DFT results

| compound | symmetry | system | method | remark | result |
|---|---|---|---|---|---|
| RhCuAl2 | P4/mmm | - | GGA-PBE | - | lowest optical phonon at the zone centre (negative if imaginary) 125.4 cm⁻¹ |
| Mg2HgSeTe2 | I-4m2 | - | GGA-PBEsol | - | lowest optical phonon at the zone centre (negative if imaginary) 28.62 cm⁻¹ |
| wurtzite GaN | - | under 7.5 GPa pressure | SevenNet-0 (machine-learned potential) | - | lowest optical phonon at the zone centre (negative if imaginary) 133.4 cm⁻¹ |
| SnHfSi2S8 | #47 | - | SevenNet-0 (machine-learned potential) | - | lowest optical phonon at the zone centre (negative if imaginary) -251.0 cm⁻¹ |
| WMoS3Te | P3m1 | +1.5% biaxial strain in the (0001) plane | PBE+D3(BJ) | - | lowest optical phonon at the zone centre (negative if imaginary) 33.41 cm⁻¹ |
| MgCd2S3 | #44 | - | GGA-PBEsol | - | lowest optical phonon at the zone centre (negative if imaginary) 54.55 cm⁻¹; mean electronic relative permittivity 5.397; long-wavelength refractive index (mean over directions) 2.323 |
| Sn4S5Se3 | #156 | - | PET-OMat-S+D3(BJ) (machine-learned potential) | - | lowest optical phonon at the zone centre (negative if imaginary) 16.15 cm⁻¹ |
| Nb4CN3 | Pm-3m | - | SevenNet-l3i5 (machine-learned potential) | - | lowest optical phonon at the zone centre (negative if imaginary) -49.47 cm⁻¹ |
| L12 TiPt3 | #221 | - | GGA-PBEsol | - | lowest optical phonon at the zone centre (negative if imaginary) 105.2 cm⁻¹ |
| rutile MnF2 | - | +2.4% biaxial strain parallel to (001) | MACE-MPA-0 (machine-learned potential) | not the ground state | lowest optical phonon at the zone centre (negative if imaginary) 79.49 cm⁻¹ |
| Ga6InN7 | R-3m | - | PET-OMat-S (machine-learned potential) | - | lowest optical phonon at the zone centre (negative if imaginary) 64.36 cm⁻¹ |
| Cu2CdZnO4 | #6 | - | MACE-MPA-0 (machine-learned potential) | - | lowest optical phonon at the zone centre (negative if imaginary) 51.93 cm⁻¹ |
| double perovskite Cs2AgInF6 | Fm-3m | - | GGA-PBEsol | - | lowest optical phonon at the zone centre (negative if imaginary) 56.64 cm⁻¹ |
| CdZnSeS | #25 | -1% biaxial strain parallel to (001) | GGA-PBE | - | lowest optical phonon at the zone centre (negative if imaginary) 60.02 cm⁻¹ |
| Fe2PtNi | #139 | - | EAM (force field) | - | lowest optical phonon at the zone centre (negative if imaginary) 137.8 cm⁻¹ |
| marcasite RuP2 | - | -3% biaxial strain parallel to (100) | CHGNet 0.3.0 (machine-learned potential) | - | lowest optical phonon at the zone centre (negative if imaginary) -125.8 cm⁻¹ |
| PbSiC2 | #160 | - | GGA-PBEsol | - | lowest optical phonon at the zone centre (negative if imaginary) 138.0 cm⁻¹ |
| HfWMo2N4 | #10 | - | SevenNet-l3i5 (machine-learned potential) | - | lowest optical phonon at the zone centre (negative if imaginary) -94.37 cm⁻¹ |
| ScAlN2 | #123 | under uniaxial strain of -1% in the [100] direction | GGA-PBEsol | doubtful | lowest optical phonon at the zone centre (negative if imaginary) 186.3 cm⁻¹ |
| PbGeC2 | #115 | same cell size and shape as PbSiC2 | LDA | - | lowest optical phonon at the zone centre (negative if imaginary) 135.1 cm⁻¹ |
| In2GaAsSb2 | P3m1 | at 4.5 GPa | GGA-PBE | - | lowest optical phonon at the zone centre (negative if imaginary) 26.11 cm⁻¹ |
| Sb2SeTe2 | #12 | - | PET-OMAD-S+D3(BJ) (machine-learned potential) | - | lowest optical phonon at the zone centre (negative if imaginary) 32.19 cm⁻¹ |
| tetragonal SiS2 | I-42d | +1.6% biaxial strain in the (001) plane | GGA-PBE | - | lowest optical phonon at the zone centre (negative if imaginary) 109.7 cm⁻¹; mean electronic relative permittivity 5.007; long-wavelength refractive index (mean over directions) 2.238; birefringence (extraordinary less ordinary index) 0.018 |
| ScBN2 | #33 | - | PET-OMAD-S (machine-learned potential) | - | lowest optical phonon at the zone centre (negative if imaginary) 115.7 cm⁻¹ |